Crystal	Symmetry	System	Method	300 K lattice-scattering resistivity in the basal plane [micro-ohm cm]	Phonon-induced electrical resistivity in the c direction at room temperature [micro-ohm cm]	Electron-phonon coupling constant λ	Electron mean free path λ (300 K) [nm]
trigonal Ga2Pt2ScCa	P-3m1	lattice parameters set to SrScPt2Ga2 values	r²SCAN	20.91	58.96	0.585	4.862